| crystal | system | functional | remark | result |
|---|---|---|---|---|
| monoclinic (P21/c) ZrO2 with In on 3.12% of the cation sites and Ta on 3.12% of the cation sites | stress-free, one quasi-random Zr30InTaO64 cell | HSE | not checked against measurements | shortest cell edge in the pseudocubic setting 5.147 Å; pseudocubic lattice parameter bpc, with apc ≤ bpc ≤ cpc 5.192 Å; longest cell edge in the pseudocubic setting 5.324 Å |
| product adduct of MoH(O)F3 and SiF(OSiH3)3 resulting from the gas-phase reaction between MoOF4 and SiH(OSiH3)3 | singlet; second reactant: a molecular model of a hydride; surface modeled: silica | PBE0-D3(BJ)//ωB97X-D3(BJ) | not checked against measurements | enthalpy minus the summed enthalpies of the isolated reactants, all at 298 K -73.7 kJ/mol |
| clean Ru(0001) | reaction Ru(tmm)(CO)3 → C7H5O3Ru* + H* (by C-H scission; Ru(tmm)(CO)3 = tricarbonyl(trimethylenemethane)ruthenium) at a full inhibitor layer of pyridine (bound by pyridine → pyridine*; 2.5 per nm²), at a gas pressure of 10 Pa, in a 1.57 nm² simulation cell | transition-state theory on optB88-vdW//r2SCAN+rVV10 | not checked against measurements; an unconfirmed saddle; assumes that the H is carried off; the inhibitors move aside, over an unknown barrier; with estimated vibrations | log10(net TOF / s⁻¹) at 150 °C, without competing reactions -7.5; log10(net TOF / s⁻¹) at 250 °C, without competing reactions -6.3; log10(net TOF / s⁻¹) at 350 °C, without competing reactions -5.5 |
| Ru in place of one Ta atom in the top plane of the Ta(110) surface | - | rev-vdW-DF2 | - | vertical position of Ru above the clean surface's outermost atoms -0.20 Å; Δr(Ru) relative to the lattice site 0.20 Å; d_min(Ru–Ta) 2.60 Å; partial charge on Ru from Bader analysis -1.13 e; max. host atom displacement 0.07 Å |